{"formula": "RuAl (ruthenium aluminide)", "sg": "Pm-3m, cubic", "case": "oxygen trapped by the ruthenium vacancy", "xc": "PBEsol on rescaled r2SCAN geometries", "remark": "not checked against measurements", "log10 of the vacancy concentration per host atom required to trap 50% of the O at 100 °C": -13.8, "log10 of the vacancy concentration per host atom required to trap 50% of the O at 400 °C": -8.0, "log10 of the vacancy concentration per host atom required to trap 50% of the O at 800 °C": -5.4}
{"formula": "Ge-doped 4H-SiC (P6₃mc, 3.0×10²¹ cm⁻³, 6.25% of C sites substituted)", "case": "periodically repeated neutral dopants, h site coordinated by 4 Si, r2SCAN lattice constants of the pristine host, site symmetry 3m, no SOC", "xc": "HSE06 on r2SCAN geometries", "remark": "not checked against measurements", "calculated band gap E_g of the undoped host [eV]": 3.137}
{"formula": "amorphous SiO2 surface bearing 4.1 OH groups per nm²", "case": "reaction O-H* + MoO2Cl2 → O-MoO2Cl* + HCl at a full inhibitor layer of ethanol (bound by EtOH + OH* → C2H5O* + H2O; 3.4 per nm²), less one molecule per cell,, 1.45 nm² supercell, gas pressure 10 Pa", "xc": "transition-state theory on rev-vdW-DF2//r2SCAN+rVV10", "remark": "not checked against measurements; one patch of a glass that a learned potential made; the slab has a lower form; with estimated vibrations", "log10 of the net turnover frequency in s⁻¹ at 250 °C, neglecting competing reactions": -1.2, "log10 of the net turnover frequency in s⁻¹ at 400 °C, neglecting competing reactions": -1.0, "log10 of the net turnover frequency in s⁻¹ at 550 °C, neglecting competing reactions": -0.9}
{"formula": "bare (0001) face of ruthenium", "case": "reaction HfCp(NMe2)3 → C11H22HfN3* + H* (by C-H scission; HfCp(NMe2)3 = (cyclopentadienyl)tris(dimethylamido)hafnium) at a full inhibitor layer of 3-hexyne (bound by hexyne → C6H9* + ½ H2; 3.2 per nm²), 1.57 nm² supercell, gas pressure 10 Pa", "xc": "transition-state theory on r2SCAN+rVV10", "remark": "not checked against measurements; a product has no bond to the surface, and might desorb; assumes that the H is carried off; with estimated vibrations", "log10 of the net turnover frequency in s⁻¹ at 150 °C, neglecting competing reactions": -17.3, "log10 of the net turnover frequency in s⁻¹ at 250 °C, neglecting competing reactions": -15.3, "log10 of the net turnover frequency in s⁻¹ at 350 °C, neglecting competing reactions": -13.9}
{"formula": "the gas-phase reaction AsMe2(SiMe3) → AsMe2 + SiMe3", "xc": "r2SCAN-D4//PBE0-D3(BJ)", "BDE_298 [kJ mol⁻¹]": 256.8}
{"formula": "Si-terminated ZrSi2(021) surface with an adsorbed CHC layer (lattice constants c < a < b)", "case": "supercell area of 0.92 nm²", "xc": "RPBE//rev-vdW-DF2", "remark": "not checked against measurements; the surface itself rearranges; lies above a mixture of thinner and denser layers in rev-vdW-DF2", "E_f per adsorbate at 7.6 nm⁻² (average, referenced to CH4(g) and H2(g)) [eV]": 3.75, "E_f per adsorbate at 8.7 nm⁻² (average, referenced to CH4(g) and H2(g)) [eV]": 3.86, "E_f per adsorbate at 10.9 nm⁻² (average, referenced to CH4(g) and H2(g)) [eV]": 4.05}
{"formula": "hydroxylated β-Ga2O3(010), with 5.8 terminal OH and 5.8 bridging OH per nm²", "case": "C atom (in C6H6N; bonded to H and 2 C; one of 5 alike) of the adsorbed product of the step OH* + aniline → NHPh* + H2O, coverage 0.73 per nm²", "xc": "PBEsol ΔSCF on r2SCAN+rVV10 geometries", "remark": "its lab check passed, but had no case like this; the product may have lower forms", "C 1s core ionization energy (relative to the vacuum level of the surface with no adsorbate, calibrated using one experimental peak) [eV]": 288.75}
{"formula": "amorphous In-Ga-Zn-O (In:Ga:Zn = 1:3:2)", "case": "Ga atom (bonded to 4 O at 1.85 to 1.90 Å), sample 4, generated by quenching, no defect introduced", "xc": "HSE06 on r2SCAN geometries", "remark": "such values missed their lab check; a learned potential made the glass", "⁷¹Ga quadrupolar coupling constant C_Q [MHz]": -9.4}
{"formula": "SiO2 glass with six Si atoms per OH group (represented by Si36O75H6)", "case": "one NH3 molecule, transition-state structure in the ring of 10 Si and 10 O forming one cell's limiting constriction, whose centre lies 2.37 Å from the nearest atom of the undistorted network, shortest contact 1.88 Å from guest H to host O", "xc": "r2SCAN+rVV10", "remark": "the glass is a bond-switching model; a lower path may be missing", "highest harmonic frequency from the guest-only partial Hessian [1/cm]": 3580, "2nd highest guest harmonic frequency in the frozen-host approximation [1/cm]": 3550, "3rd highest harmonic normal-mode frequency of the gas species with the glass network fixed [1/cm]": 3460, "4th highest harmonic vibrational wavenumber of the guest in the rigid glass [1/cm]": 1670, "5th highest harmonic vibrational wavenumber of the guest in the rigid glass [1/cm]": 1650, "6th highest harmonic vibrational wavenumber of the guest in the rigid glass [1/cm]": 1180}
{"formula": "surface step Ir(CH2CHCH2)2* + H* → Ir(CH2CHCH2)* + CH3CHCH2* on the Al/Ir-terminated (110) face of IrAl", "xc": "r2SCAN+rVV10//rev-vdW-DF2", "remark": "this method puts whole depositions too far uphill; a bond is so stretched that an adsorbate may be little more than its pieces", "reaction energy for separately adsorbed reactants and products [eV]": 0.02}
{"formula": "AlN(0001), with NH2 on three in four of the top Al atoms and NH3 on the rest, carrying the product of N-H* + MoO2Cl2 → N-MoO2Cl* + HCl", "case": "reaction MoO2Cl* + H2 → MoHO2* + HCl, 1.00 nm² cell, gas at 10 Pa", "xc": "transition-state theory on optB88-vdW//r2SCAN+rVV10", "remark": "not checked against measurements; the adsorbed by-product has given its proton to another atom; the polar slab has an unscreened field; the precursor's own reaction is doubtful; the reference surface relaxed to a lower form", "log10 of the net turnover frequency in s⁻¹ at 150 °C, neglecting competing reactions": -16.9, "log10 of the net turnover frequency in s⁻¹ at 250 °C, neglecting competing reactions": -13.3, "log10 of the net turnover frequency in s⁻¹ at 350 °C, neglecting competing reactions": -10.9, "log10 of the net turnover frequency in s⁻¹ at 450 °C, neglecting competing reactions": -9.1}
{"formula": "amorphous Ga-Zn oxide (Ga:Zn = 5:1)", "case": "Ga atom (bonded to 5 O; 3.97 Å from the defect) at interstitial H (charge -1; as H on metal; nearest metals Ga at 1.7 Å, Ga at 2.0 Å, Ga at 2.2 Å, Ga at 2.7 Å and Ga at 2.9 Å)", "xc": "HSE06 on r2SCAN geometries", "remark": "such values missed their lab check; a learned potential made the glass; usually not the lowest form at this charge", "⁷¹Ga quadrupolar coupling constant C_Q [MHz]": 20.4}
{"formula": "HCOOH adsorbate on Ir(211)", "xc": "detailed balance with unit sticking on r2SCAN+rVV10//rev-vdW-DF2", "remark": "the same calculation in rev-vdW-DF2 missed its lab check on binding energies", "log₁₀ of the desorption rate coefficient in s⁻¹ at 200 °C": 2.7, "log₁₀ of the desorption rate coefficient in s⁻¹ at 300 °C": 5.0, "log₁₀ of the desorption rate coefficient in s⁻¹ at 400 °C": 6.7}
{"formula": "GeSi3", "sg": "P-4m2, tetragonal", "case": "germanium-site rhenium, chemically ordered alloy, growth conditions giving the lowest formation energy, Δμ(Re) = -1.16 eV, Δμ(Ge) = 0 eV with respect to elemental Re and Ge", "xc": "r2SCAN with HSE06 band edges", "remark": "not checked against measurements", "formation energy (charge +1, Fermi level at VBM) [eV]": 3.92, "formation energy (charge 0, Fermi level at VBM) [eV]": 3.90, "formation energy (charge -1, Fermi level at VBM) [eV]": 4.23, "formation energy ΔE_f with the Fermi level at the center of the bandgap [eV]": 3.77}
{"formula": "NiCl2 surface with (10-14) orientation", "case": "reaction Ni* + N2H4(g) → Ni(N2H4)* at a top Ni atom (originally bonded to 5 Cl), 1.44 nm² supercell", "xc": "r2SCAN+rVV10", "remark": "not checked against measurements", "reaction energy ΔE for taking up the ligand [eV]": -1.43}
{"formula": "isolated Al⁰–Au⁰ atom pair", "case": "lowest-lying state found, measured from the free-atom dissociation limit", "xc": "scalar-relativistic CCSD(T)", "remark": "not checked against measurements", "two-body interaction energy at 1.2 Å separation [eV]": 49.47, "two-body interaction energy at 1.3 Å separation [eV]": 30.77, "two-body interaction energy at 1.4 Å separation [eV]": 18.74, "two-body interaction energy at 1.5 Å separation [eV]": 10.89, "two-body interaction energy at 1.6 Å separation [eV]": 5.703, "two-body interaction energy at 1.8 Å separation [eV]": -0.008}
{"formula": "α-aluminum oxide", "sg": "R-3c, rhombohedral", "case": "native aluminum interstitial, charge -2, spin 1/2, about C3 symmetry, nucleus: Al with 6 O at 2.00 to 2.14 Å, 2.41 Å from the atom with the most spin", "xc": "HSE06", "remark": "the state is in doubt; the isotropic part lacks core polarization", "²⁷Al principal hyperfine constant A_ii (smallest in magnitude) [MHz]": 52.0, "²⁷Al principal hyperfine constant A_ii (middle in magnitude) [MHz]": 52.0, "largest-magnitude principal value of the ²⁷Al hyperfine tensor [MHz]": 57.3}
{"formula": "adsorbate-free Rh (111) facet", "case": "Cl atom (bonded to Al, and to Rh of the surface) of intact adsorbed AlMeCl2, adsorbed at an areal density of 1.01/nm²", "xc": "RPBE ΔSCF on r2SCAN+rVV10 geometries", "remark": "not checked against measurements", "core-level Cl 2p3/2 binding-energy shift (relative to Cl bonded to Al in gaseous AlMeCl2, after adding the adsorbate-free surface's work function) [eV]": -2.27}
{"formula": "Cd adatom on free-standing graphene with a hexavacancy (one six-membered ring missing) whose 6 rim atoms are replaced by O", "xc": "r2SCAN+rVV10", "remark": "not checked against measurements", "penetration barrier through the sheet from the landing site [eV]": 0.63}
{"formula": "the aqueous oxidation of the Si-Sn bond of SiF3-SnH3 (a cluster model of SiGeSn) by HO2⁻", "case": "3 further explicit waters, etchant at 1 mol/L, multistep oxidation", "xc": "ωB97M-V/C-PCM//B3LYP-D4", "remark": "this method missed its lab check", "relative Gibbs energy of adduct IM7 at 25 °C (separated reactants = 0) [kJ mol⁻¹]": -69.6, "Gibbs energy of the eighth transition state relative to the separated reactants (Sn-O forms, Si-Sn breaks and O-O breaks, 25 °C) [kJ/mol]": -30.1, "relative free energy of the product complex (PC) at 25 °C, with the sum of the isolated reactants set to zero [kJ mol⁻¹]": -528.8}
{"formula": "amorphous In2O3 containing one interstitial O2 molecule", "case": "void-edge site that at charge 0 holds end-on triplet O2, distal O not bonded to a metal, proximal O 2.54 Å from In, E_F at the conduction band bottom, measured against gas-phase O2", "xc": "DD-PBE0", "remark": "a learned potential made the glass; not checked against measurements, and a related check on crystals missed; without dispersion; one site in one model", "formation energy in charge state 0 [eV]": 1.15, "formation energy in charge state -1 [eV]": 0.49, "formation energy in charge state -2 [eV]": 0.34}
{"formula": "dissociation of adsorbed CH3N into CH3* and N* on Al-terminated Al3Ta(110)", "xc": "rev-vdW-DF2", "remark": "not checked against measurements", "reaction energy for separately adsorbed reactants and products [eV]": 0.34}
{"formula": "amorphous In-Ga-Zn-O (In:Ga:Zn = 3:1:1)", "case": "Zn atom (bonded to 5 O at 1.94 to 2.32 Å), sample 3, generated by quenching, no defect introduced", "xc": "r2SCAN", "remark": "such values missed their lab check; a learned potential made the glass", "zinc-67 quadrupolar coupling C_Q [MHz]": -10.8, "η (EFG)": 0.79}
{"formula": "(Ca, Ta) co-doped monoclinic ZrO2 (P21/c) with 3.12% Ca and 6.25% Ta on the cation sites", "case": "cell and ions relaxed to zero stress, single Zr29Ta2CaO64 SQS cell", "xc": "PBEsol", "remark": "not checked against measurements", "shortest pseudocubic lattice parameter [Å]": 5.124, "intermediate pseudocubic lattice parameter [Å]": 5.208, "max(a_pc, b_pc, c_pc) [Å]": 5.291}
{"formula": "isolated Pd⁰–Sn⁰ atom pair", "case": "lowest-energy state found, zero impact parameter, as a function of c.m. collision energy", "xc": "scalar-relativistic LDA", "remark": "not checked against measurements", "minimum approach distance at an energy of 1000 eV [Å]": 0.710, "minimum approach distance at an energy of 3000 eV [Å]": 0.514}
{"formula": "MgO", "sg": "Fm-3m", "case": "Sc on Mg's site, charge +1, no free-carrier scattering, 1e20 defects/cm³", "xc": "r2SCAN + T-matrix and Boltzmann transport", "remark": "this method missed its lab check on dopants that give free carriers; the defect's scattering is probably a little low", "κ_lat at room temperature with boundary scattering (L = 20 nm) [W/m·K]": 18.0, "κ_lat at room temperature with boundary scattering (L = 100 nm) [W/m·K]": 29.3, "κ_lat at room temperature with boundary scattering (L = 1000 nm) [W/m·K]": 39.9}
{"formula": "CuAuSn", "sg": "I4/mmm", "xc": "r2SCAN with spin–orbit coupling", "remark": "not checked against measurements", "resistivity–mean free path product for transport along a, constant-λ approximation [×10⁻¹⁶ Ω m²]": 9.52, "(ρ₀λ)_c, constant mean free path [×10⁻¹⁶ Ω m²]": 16.6, "direction-averaged ρ₀λ product (constant mean free path approximation) [×10⁻¹⁶ Ω m²]": 11.1}
{"formula": "Cl-covered Si(001)-2×1, with one C atom just under the site", "case": "reaction H2(g) + Cl* → H* + HCl(g) (exchange with a surface group; the two bonds swap partners) at a surface Si atom, 2.36 nm² supercell", "xc": "r2SCAN+rVV10", "remark": "not checked against measurements", "adsorption energy before reaction (negative if bound) [eV]": -0.03, "overall reaction energy, from separated reactants to separated products [eV]": 0.74, "reaction energy from separated reactants to adsorbed products, before desorption [eV]": 0.59, "energy required to desorb the gaseous product [eV]": 0.15}
{"formula": "perovskite-type SrHfO3 in which calcium replaces 6 of the strontium atoms in 8 formula units", "case": "one SQS supercell relaxed to zero stress, P21/m symmetry", "xc": "PBEsol", "remark": "not checked against measurements", "calculated band gap [eV]": 4.4}
{"formula": "gaseous GeCl2(NH2)2", "case": "name: diaminodichlorogermane", "xc": "ωB97M-V without VV10//ωB97X-D3(BJ)", "dipole moment μ [D]": 1.79}
{"formula": "Al-doped ferroelectric HfO2 (Pca21, 12.5% cation substitution, 3.12% of O sites vacant for charge compensation) with dopants filling adjacent (001) cation planes one after another", "case": "zero stress, Hf28Al4O62 supercell, homogeneous switching via Pbcm with O atoms crossing the cation planes", "xc": "LDA", "remark": "not checked against measurements", "ΔE_sw (switching barrier) [meV per formula unit]": 115.5, "ΔE between final and initial polarization states, E_final − E_initial, with dopants kept on their original sites [meV per formula unit]": -0.1, "P_s along c (ΔP/2) [μC cm⁻²]": 73.4}
{"formula": "GaN", "sg": "P63mc", "case": "Ga vacancy at the threading mixed (a+c) dislocation, Burgers vector 1/3⟨11-23⟩, line along [0001], glide plane (1-100), lowest core structure found, one defect per 10.4 Å of line", "xc": "r2SCAN", "remark": "this method missed its lab check in Si; the core shifts or is rebuilt, so it depends on the defects' spacing; may not be converged with the cell's size; the clean core glided as it trapped holes; a neighbour fills the vacancy at the core or in the bulk", "binding energy to the dislocation (positive = attractive) at a Fermi level 0.5 eV above the VBM [eV]": 5.96, "binding energy to the dislocation (positive = attractive) at a Fermi level 1.99 eV above the VBM [eV]": 4.23}